Compound	Space group	Functional	Average volume per atom [Å3/atom]
SnPb3GeSi	Cm	SevenNet-l3i5 (machine-learned potential)	34.9